{"compound": "bare (111)-oriented iridium surface", "system": "surface Ir atom (bonded to H and 9 Ir; level with the adsorbate-free surface's top heavy atom; one of 3 alike) beside reacted B2H6 (split into B2H3 (on Ir) and 3 × H (on Ir)), coverage 0.98 × 10¹⁴ cm⁻²", "method": "r²SCAN ΔSCF on r²SCAN+rVV10 geometries", "remark": "its lab check passed, but had no case like this; other products may be lower", "iridium 4f7/2 electron binding energy below the Fermi level after calibration against a single experimental peak [eV]": 60.31, "Ir 4f7/2 core-level shift with respect to the substrate line [eV]": -0.50, "Ir 4f7/2 core-level shift excluding final-state screening, relative to the same line of the substrate [eV]": -0.52, "Ir 4f7/2 core-level shift from the substrate line (final-state part only) [eV]": 0.02}
{"compound": "amorphous phase of In-Ga-Zn-O with 3:1:1 cation stoichiometry", "system": "O atom (bonded to 1 In and 2 Ga; 3.77 Å from the defect) at interstitial H (charge +1; as a hydroxyl; nearest metals In at 2.6 Å, In at 2.7 Å, In at 2.8 Å, Ga at 2.8 Å and In at 3.0 Å)", "method": "r²SCAN", "remark": "such values missed their lab check; a learned potential made the glass", "electric quadrupole coupling constant C_Q of the O-17 nucleus [MHz]": 4.61, "quadrupolar asymmetry parameter ηQ": 0.26}
{"compound": "diffusion of the Mo self-interstitial along the (114)[1-10] symmetric tilt grain boundary in C11b MoSi2", "method": "r²SCAN", "remark": "not checked against measurements", "ΔE_seg (reference: same defect in bulk MoSi2, negative = segregation favored) [eV]": -5.61}
{"compound": "diamond-cubic Ge", "space_group": "Fd-3m", "system": "vacancy of Ge, in its lowest form at each charge", "method": "HSE", "remark": "the spin is unsure", "relaxation volume for q = -1, EF at the VBM [Å3]": -16.0, "relaxation volume for q = -1, EF at the CBM [Å3]": -24.1, "change in formation energy per unit tensile biaxial strain in the (001) plane for charge state -1 with the Fermi level at the valence band maximum [meV/%]": 94, "first derivative of the defect formation energy with respect to tensile strain, [110] uniaxial stress, q = -1, Fermi level pinned at the top of the valence band [meV/%]": 46}
{"compound": "amorphous phase of In-Ga-Zn-O with 1:3:2 cation stoichiometry", "system": "Zn atom (neighbours O at 1.90, 1.94 and 2.06 Å; H at 1.62 Å; nearest metal Ga at 2.99 Å; 1.62 Å from the defect) at interstitial H (charge 0; as H on metal; nearest metals Zn at 1.6 Å, In at 2.2 Å, Ga at 2.5 Å, Ga at 3.1 Å and Ga at 3.2 Å)", "method": "HSE06 on r²SCAN geometries", "remark": "a learned potential made the glass; the structure isn't a minimum in HSE06; the isotropic part lacks core polarization; this form is never the stable one in HSE06", "⁶⁷Zn Fermi contact coupling constant [MHz]": 24.9, "⁶⁷Zn hyperfine principal value (smallest in magnitude) [MHz]": 17.7, "intermediate-magnitude ⁶⁷Zn A-tensor principal component [MHz]": 18.5, "zinc-67 principal hyperfine parameter A of largest magnitude [MHz]": 38.6}
{"compound": "Ru", "space_group": "P6_3/mmc", "system": "Sc substituting for Ru at the I1 intrinsic stacking fault on (0001)", "method": "r²SCAN", "Q_Bader(Sc), site nearest the fault plane [e]": 1.51, "nearest-neighbor distance of Sc on the site nearest the fault plane [Å]": 2.722, "Bader charge on Sc in the bulk-like region far from the fault [e]": 1.49, "distance between Sc and its closest neighboring atom, far from the fault [Å]": 2.698, "ΔV_rel at a site remote from the fault plane [Å3]": 4.9}
{"compound": "HfZrO4", "space_group": "Pc", "system": "Mg on Hf's site, net spin 1 μB at charge -1 and 0 μB at charge -2", "method": "HISS", "remark": "one charge is never the lowest (negative U); such values missed their lab check", "vertical photoluminescence energy for electron capture at charge -1 [eV]": 3.25, "vertical electron photoionization energy of the defect in charge state -2 [eV]": 6.34}
{"compound": "β-Si3N4(0001) with 6.0 NH2 and 6.0 NH per nm²", "system": "Hf atom (in H4HfN2; bonded to 2 N, and to 4 N of the surface) of the adsorbed product of the step N-H* + N-Hf(NH2)3* → (N)2Hf(NH2)2* + NH3 (earlier: HfCl4 binds at N-H and loses Cl as HCl, then NH3 replaces the grafted group's Cl with NH2, releasing HCl (three times)), coverage 0.67 per nm²", "method": "r²SCAN ΔSCF on r²SCAN+rVV10 geometries", "remark": "not checked against measurements; the product may have lower forms; less sure for a transition metal in a compound", "Hf 4f7/2 core-level shift with respect to Hf bound to 4 Cl atoms in gaseous HfCl4 [eV]": -4.86, "Hf 4f7/2 CLS in the initial-state approximation, relative to Hf bonded to 4 Cl in an isolated HfCl4 molecule [eV]": -3.71, "electronic relaxation part of the hafnium 4f7/2 XPS shift, referenced to Hf attached to 4 Cl in HfCl4 vapour [eV]": -1.15}
{"compound": "GaAl7N8", "space_group": "Cm", "system": "In at the Al position, ordered compound, not a random alloy, Wyckoff site 2a, 4 × N at d_avg = 1.90 Å, Δμi = 0 for every element i (relative to the pure element)", "method": "rev-vdW-DF2 with HSE06 band edges", "remark": "not checked against measurements", "formation energy (EF = Eg/2) [eV]": 3.79, "defect charge state q (EF at midgap) [e]": 0.00}
{"compound": "hydrolytic cleavage of the Si-C bond in aqueous SiF3-CH3 (a cluster representing a low-k OSG dielectric)", "system": "1 further explicit water, in pure water, associative path", "method": "PBE0-D3(BJ)/SMD//B3LYP-D4", "remark": "this method missed its lab check; the change with temperature is unreliable; a lower path may exist", "decadic logarithm of the Eyring–Polanyi rate per bond in s⁻¹ at 80 °C in neat water": -15.0, "decadic logarithm of the Eyring–Polanyi rate per bond in s⁻¹ at 160 °C in neat water": -11.3}
{"compound": "F⁻-induced Si–Ge bond scission in the SiGe model cluster Si(OH)3-GeH3 in water", "system": "3 additional explicit water molecules, 1 M etchant, associative mechanism", "method": "r²SCAN-D4/SMD//B3LYP-D4", "remark": "this method missed its lab check; the change with temperature is unreliable; ωB97M-V's barriers for Ge and SiGe are far above those from measured etch rates", "log10 of the Eyring rate constant per bond (s⁻¹) at 80 °C and 1 M etchant": 6.6}
{"compound": "cadmoselite (CdSe)", "system": "Mo at the Cd position", "method": "r²SCAN+rVV10", "distance between Mo and its nearest neighbor Se in the +2 charge state [Å]": 2.45, "off-center displacement of Mo (charge state +2) [Å]": 0.02, "distance between Mo and its nearest neighbor Se in the +1 charge state [Å]": 2.51, "off-center displacement of Mo (charge state +1) [Å]": 0.13, "distance between Mo and its nearest neighbor Se in the 0 charge state [Å]": 2.58, "off-center displacement of Mo (charge state 0) [Å]": 0.07}
{"compound": "CH3CH2CH2CH adsorbed on C49 TiSi2(021) with Si termination (a < c < b setting)", "method": "RPBE//rev-vdW-DF2", "remark": "the same calculation in rev-vdW-DF2 missed its lab check", "reaction energy of formation from gaseous CH4 and gaseous H2 [eV]": 3.60}
{"compound": "gaseous SnCl2(CO)", "system": "name: carbonyldichlorotin", "method": "ωB97M-V//ωB97X-D3(BJ)", "contribution of chlorine 3p atomic orbitals to the molecular orbital that loses an electron on vertical ionization [%]": 49, "contribution of tin 5s atomic orbitals to the molecular orbital that loses an electron on vertical ionization [%]": 29, "contribution of tin 5p atomic orbitals to the molecular orbital that loses an electron on vertical ionization [%]": 19, "root-mean-square radius of the orbital emptied on vertical ionisation [Å]": 2.1}
{"compound": "bare (111)-oriented rhodium surface", "system": "surface Rh atom (bonded to 9 Rh, and to Si of the adsorbate; 0.1 Å above the adsorbate-free surface's top heavy atom; one of 3 alike) beside reacted SiI4 (split into ISi (on Rh) and 3 × I (on Rh)), coverage 1.01 × 10¹⁴ cm⁻²", "method": "r²SCAN on r²SCAN+rVV10 geometries", "remark": "other products may be lower", "ground-state q_Bader(Rh) [e]": -0.33, "Q_Bader of Rh (final state, incl. core-hole charge) [e]": -0.37}
{"compound": "formerly bare AlN(10-10) after exchanging 4.3 N per nm² for Cl at 3 Cl per N", "system": "removal of one surface atom as AlCl3(g), 0.93 nm² surface cell", "method": "rev-vdW-DF2//r²SCAN+rVV10", "remark": "not checked against measurements; a rebuilt layer, which a real surface needn't reach; an upper bound", "removal energy at the easiest site found, with any ligands taken from the surface [eV]": 1.48}
{"compound": "complexation equilibrium [Cd(H2O)7]²⁺(aq) + C6H5O7³⁻(aq) ⇌ [Cd(C6H5O7)(H2O)5]⁻(aq) + 2 H2O", "system": "ligand, in any protonation state: citrate", "method": "r²SCAN-D4/SMD//B3LYP-D4 with no outer waters", "remark": "the same calculation in ωB97M-V/SMD missed its lab check; the method's mean absolute error on like measurements is 8.8 log units", "log10 of the association constant at 25 °C": 16.4}
{"compound": "ZnEt2 adsorbed on bare rutile TiO2(110)", "system": "coverage 0.87 per nm², reacted: split into ZnC2H5 (on O) and C2H5 (on Ti), 1 Zn-C bond opened", "method": "RPBE-D3//r²SCAN+rVV10", "remark": "not checked against measurements; depends on the slab's thickness; other products may be lower", "energy of reactive adsorption from the gas phase, negative for exothermic adsorption [eV]": -1.11}
{"compound": "Hf-substitutional Zr in freestanding ML 1T-HfS2", "method": "HSE", "remark": "the defect holds the carrier little better than the perfect sheet does; such values missed their lab check", "E(2+/0) - E_VBM [eV]": -0.27, "E_CBM - E(2+/0) [eV]": 2.45, "vacuum-aligned ε(+2/0) [eV]": -7.33}
{"compound": "gaseous NbF4(OtBu)", "method": "PBE0-D3(BJ)", "shortest center-to-ligand Nb-F distance [Å]": 1.858, "d_max(Nb-F), center to ligand [Å]": 1.874, "Nb-O bond length (central atom to ligand) [Å]": 1.806, "partial charge on the central Nb from IAO population analysis [e]": 2.10, "Q_Bader of the central Nb [e]": 3.05}
{"compound": "amorphous Ga2O3", "system": "Ga atom (neighbours O at 1.76, 1.85 and 1.90 Å; H at 1.56 Å; nearest metal Ga at 3.10 Å; 1.56 Å from the defect) at an O vacancy holding two H (charge +2; as one H on metal and a hydroxyl; the missing O was bonded to 4 Ga; nearest metals Ga at 1.8 Å, Ga at 2.1 Å, Ga at 2.2 Å, Ga at 2.4 Å and Ga at 3.3 Å)", "method": "LAK ΔSCF on r²SCAN geometries", "remark": "not checked against measurements; a learned potential made the glass; without the cell's charged background, about 0.2 eV higher per unit of positive charge", "EB(Ga 2p) − ⟨EB(Ga 2p, defect-free film)⟩ [eV]": -0.06}
{"compound": "surface reaction CHCHCHCHCHCHCCH_ads → CHCHCHCHCHCHCC_ads + H_ads on single-crystal Cu(111)", "method": "RPBE//rev-vdW-DF2", "remark": "not checked against measurements", "reaction energy at infinite separation of the adsorbed species [eV]": 0.38}
{"compound": "hydroxylated monoclinic HfO2(-111) surface (2.3 terminal OH/nm², 2.3 bridging OH/nm²)", "system": "C atom (in C9H24HfN3O3; bonded to 2 H, N and C; one of 2 alike) of the adsorbed product of the step O-Hf(NEtMe)3* + O3 → O-Hf(NEtMe)2(NMeCHMe-OOOH)* (earlier: Hf(NEtMe)4 binds at O-H and loses NEtMe as HNEtMe), coverage 0.76 × 10¹⁴ cm⁻²", "method": "PBEsol ΔSCF on r²SCAN+rVV10 geometries", "remark": "not checked against measurements; the product may have lower forms", "C 1s binding energy shift relative to C bonded to 2 H, N and C in gas-phase Hf(NEtMe)4 [eV]": -0.10}
{"compound": "reactant complex of the gas-phase reaction RuCp2 + SiH(OSiH3)3 → RuHCp + Si(OSiH3)3(cyclo[CHCHCHCHCH])", "system": "singlet; second reactant: a molecular model of a hydride; surface modeled: silica", "method": "ωB97M-V//ωB97X-D3(BJ)", "remark": "not checked against measurements", "H_rel (298 K, separated reactants as zero) [kJ mol⁻¹]": 102.9}